Computed values

With a mean-field microkinetic model on RPBE//rev-vdW-DF2 (worse than guessing on published processes), we obtain for thermal ALD of Ir on Ir(211) from Ir(cod)Cp, then NH3 (doses: 10 Pa for 2 s then 100 Pa for 10 s, with 5 s purges, cod: 1,5-cyclooctadiene) (remark: this model missed its lab check; every site acts as a step edge in the model; the precursor already loosens a ligand as it lands; the model has no sink for the precursor's carbon, so any that stays limits growth) a lowest temperature of the ALD window (scanned from 50 to 400 °C) of 275 °C.
Calculations on thermal ALD of W on W(110) from W(CH3)6, then O2 (doses: 10 Pa for 2 s then 100 Pa for 10 s, with 5 s purges) with a mean-field microkinetic model on r²SCAN+rVV10//rev-vdW-DF2 (worse than guessing on published processes) (remark: this model missed its lab check; the growth of metal is probably false, as such processes give oxides; the model has no sink for the precursor's carbon, so any that stays limits growth; saturation is unsure, as dense layers rebuild the surface) yield a lowest temperature of the ALD window (scanned from 50 to 400 °C) of 250 °C.
With a mean-field microkinetic model on rev-vdW-DF2 (worse than guessing on published processes), we obtain for molybdenum thermal ALD on the Mo(111) surface by alternating MoF$_{6}$ and SiH$_{4}$ pulses (doses: 10 Pa for 2 s then 100 Pa for 10 s, with 5 s purges) (remark: this model missed its lab check; some by-products' volatility is assumed; whether it grows is reversed if a metal atom can join or leave the film with one halogen; saturation is unsure, as dense layers rebuild the surface; the precursor may go on decomposing, so the real window may end far lower; the film may be impure; by-products leave only because the model's crowding weakens their binding) a lowest temperature of the ALD window (scanned from 50 to 400 °C) of 300 °C and a highest temperature of the ALD window (scanned from 50 to 400 °C) of 400 °C.
Calculations on Ru(acac)3-based thermal ALD of ruthenium on ruthenium (10$\bar{1}$1) with O$_{2}$ as the reactant gas (doses: 10 Pa for 2 s then 100 Pa for 10 s, with 5 s purges, acac: acetylacetonate) with a mean-field microkinetic model on rev-vdW-DF2 (worse than guessing on published processes) (remark: this model missed its lab check; the precursor already loosens a ligand as it lands; the model has no sink for the precursor's carbon, so any that stays limits growth; saturation is unsure, as dense layers rebuild the surface; rests on which adsorbates are assumed to crowd each other; the precursor may go on decomposing, so the real window may end far lower; the film may be impure) yield a lowest temperature of the ALD window (scanned from 50 to 400 °C) of 175 °C.
With a mean-field microkinetic model on optB88-vdW//rev-vdW-DF2 (worse than guessing on published processes), we obtain for thermal ALD of Rh on Rh(100) from Rh(MeCp)(chd), then H$_{2}$ (doses: 10 Pa for 2 s then 100 Pa for 10 s, with 5 s purges, chd: 1,3-cyclohexadiene) (remark: this model missed its lab check; the model has no sink for the precursor's carbon, so any that stays limits growth) a lowest temperature of the ALD window (scanned from 50 to 400 °C) of 100 °C.